We ran r2SCAN+rVV10 on Rb$_{2}$SrTaO$_{3}$N [Pc, #7] and found that its E$_{form}$ is -2.2 eV per atom.
We ran r²SCAN on HfCoCuSn [F-43m] and found that its E$_{form}$ is -0.2 eV per atom.
We ran r2SCANh on La$_{12}$AgTa$_{3}$O$_{28}$ [P2/m, #10] and found that its E$_{form}$ is -3.4 eV per atom.
When SmRuGe [Pnma, #62] is calculated with r²SCAN, the E$_{form}$ is -0.7 eV per atom.
We ran r²SCAN on YZrFe$_{6}$B$_{4}$ [Pmmm, #47] and found that its E$_{form}$ is -0.3 eV per atom.
We ran r2SCAN+rVV10 on ThNi$_{3}$ [Pmma, #51] and found that its E$_{form}$ is -0.4 eV per atom.
When CuNi$_{2}$O$_{4}$ [Fd$\bar{3}$m, #227] is calculated with r²SCAN, the E$_{form}$ is -1.0 eV per atom.
We ran r²SCAN on Mg5Tl2In12Si5As4P20 [I-4] and found that its E$_{form}$ is -0.4 eV per atom.
We ran HSE06 on ordered Mg$_{0.75}$Cd$_{0.25}$S [Pmn2$_{1}$, #31] and found that its E$_{form}$ is -1.4 eV per atom.
As measured, CaH2 (Pnma) has a formation enthalpy of -186.2 kJ/mol (298 K). We ran r²SCAN on calcium hydride [Fm$\bar{3}$m, #225] and found that its E$_{form}$ is -0.6 eV per atom.
We ran r²SCAN on LiTaB$_{3}$ [P6/mmm, #191] (NM calculation) and found that its E$_{form}$ is -0.6 eV per atom.
When Mo$_{3}$NTe$_{3}$ [R$\bar{3}$, #148] is calculated with r²SCAN, the E$_{form}$ is -0.1 eV per atom.